Calculations on the encounter complex of CuCl and CH3OH en route to the oxidative-addition product CuH(CH3O)Cl in the gas phase (singlet state) with ωB97X-D3(BJ) yield a distance between the O and H atoms whose bond is broken in the reaction of 0.96 angstrom, a Mayer bond index of the O-H bond that the reaction cleaves of 0.95, a d(Cu–O) for the bond formed by the reaction of 1.96 angstrom, a bond order (Mayer) of the Cu–O bond formed on going from reactants to products of 0.35, a d(Cu–H) for the bond formed by the reaction of 2.51 angstrom and a bond order (Mayer) of the Cu–H bond formed on going from reactants to products of 0.00.
With ωB97X-D3(BJ), we obtain for the transition state of the gas-phase oxidative addition MoCp2 + CH3OH → MoH(CH3O)Cp2 (S = 0 pathway) a r(O–H) for the bond being broken of 1.32 angstrom, a bond order (Mayer) of the O–H bond undergoing cleavage of 0.36, a r(Mo–O) for the bond being formed of 2.21 angstrom, a Mayer bond order of the incipient Mo···O bond of 0.34, a r(Mo–H) for the bond being formed of 1.75 angstrom and a Mayer bond order of the incipient Mo···H bond of 0.50.
Calculations on gaseous Hacac (Hacac: acetylacetone (enol)) with PBE0-D3(BJ) yield a d(O-H) of 1.01 angstrom.
With ωB97X-D3(BJ), we obtain for the gas-phase oxidative addition of H2O to Rh(acac) giving RhH(acac)(OH) (acac: acetylacetonate) an O···H separation in the product after cleavage of this bond of 2.55 angstrom, a Mayer bond order (MBO) of the cleaved O–H bond in the product of 0.00, a Rh-O distance in the product (new bond) of 1.90 angstrom, a BO_Mayer(Rh–O) of the new bond in the product of 0.93, a Rh-H distance in the product (new bond) of 1.50 angstrom and a BO_Mayer(Rh–H) of the new bond in the product of 0.98.
Calculations on the gas-phase oxidative addition Ru(C2H5)Cp(CO) + H2O → RuH(C2H5)Cp(OH)(CO) with ωB97X-D3(BJ) (remark: a species has a lower, rearranged form) yield an O···H separation in the product after cleavage of this bond of 3.31 angstrom, a Mayer bond order (MBO) of the cleaved O–H bond in the product of 0.00, a Ru-O distance in the product (new bond) of 2.02 angstrom, a BO_Mayer(Ru–O) of the new bond in the product of 0.83, a Ru-H distance in the product (new bond) of 1.56 angstrom and a BO_Mayer(Ru–H) of the new bond in the product of 0.78.
Calculations on the transition state of the gas-phase oxidative addition WCp2 + CH3OH → WH(CH3O)Cp2 (S = 0 pathway) with ωB97X-D3(BJ) yield a r(O–H) for the bond being broken of 1.24 angstrom, a bond order (Mayer) of the O–H bond undergoing cleavage of 0.43, a r(W–O) for the bond being formed of 2.23 angstrom, a Mayer bond order of the incipient W···O bond of 0.39, a r(W–H) for the bond being formed of 1.82 angstrom and a Mayer bond order of the incipient W···H bond of 0.44.
Calculations on the activated complex through which H2O oxidatively adds to RhCl(PF3)2 in the gas phase to yield RhH(OH)Cl(PF3)2 (S = 0 pathway) with ωB97X-D3(BJ) yield a r(O–H) for the bond being broken of 1.62 angstrom, a bond order (Mayer) of the O–H bond undergoing cleavage of 0.25, a r(Rh–O) for the bond being formed of 2.00 angstrom, a Mayer bond order of the incipient Rh···O bond of 0.72, a r(Rh–H) for the bond being formed of 1.54 angstrom and a Mayer bond order of the incipient Rh···H bond of 0.73.